Simulation summary

La2InSe in Cmcm; r2SCAN+rVV10; formation energy -1.43 eV per atom
Tl9CeTe6 in I4/m; r2SCAN+rVV10; electron density of states mass 0.33 m_e; effective density of conduction states at 300 K 4.7e+18 per cm³; distance to the next conduction band of its spin 0.29 eV; distance to the conduction bottom of the other spin 0.02 eV; hole density of states mass 15 m_e; effective density of valence states at 300 K 1.5e+21 per cm³
ZrTi2Ga in P4/mmm; r²SCAN; calculated band gap 0.00 eV
ZrIrGe in Pnma; r²SCAN; states at the Fermi level per eV per atom of its element (Zr 4d) 0.85; states at the Fermi level per eV per atom of its element (Ir 5d) 0.58; states at the Fermi level per eV per atom of its element (Ge 4s) 0.014; states at the Fermi level per eV per atom of its element (Ge 4p) 0.21
YSn in Pnma; r²SCAN; states at Fermi level with spin-orbit coupling 0.44 per eV per atom
Na3Y2AcS6 in C2/m; r²SCAN; r2SCAN gap without the coupling 2.90 eV
Y4PdPt3 in Pmm2; r²SCAN; mean Bader charge (Y) 1.73 e; mean Bader charge (Pd) -1.47 e; mean Bader charge (Pt) -1.81 e
MgAg9Ga2 in P4/mmm; r²SCAN; formation energy -0.03 eV per atom
Ca2PtIn in P4/mmm; r²SCAN; resistivity times mean free path along worst axis 14.4 ×10⁻¹⁶ Ω m²
CsCdGaF6 in Imma; r2SCAN shifted to the HSE06 gap; refractive index at long wavelengths 1.48; electronic permittivity 2.18; refractive index at 589 nm 1.48; birefringence at long wavelengths 0.002; birefringence at 589 nm 0.002; Abbe number 83
Mg7Ni2In2 in Immm; r²SCAN; states at the Fermi level per eV per atom of its element (Ni 3d) 0.33; states at the Fermi level per eV per atom of its element (In 5s) 0.047; states at the Fermi level per eV per atom of its element (In 5p) 0.43
SrBeZr2N4 in Cmcm; r2SCAN+SOC; r2SCAN gap with the coupling 0.93 eV